Calculations on a chromium interstitial in Ta4N3 (I4/mmm) (rock-salt (B1) derivative with ordered vacancies) with DFT-r2SCAN (remark: not checked against measurements; the ideal crystal is unstable in this method) yield a solution energy of Cr relative to bulk Cr of 6.28 eV.

Calculations on a substitutional osmium impurity at the titanium site in TiAlN2 (I4_1/amd) (chemically ordered alloy) with optB86b-vdW on r2SCAN geometries (remark: not checked against measurements) yield a solution energy of Os relative to bulk Os and bulk Ti of 5.00 eV.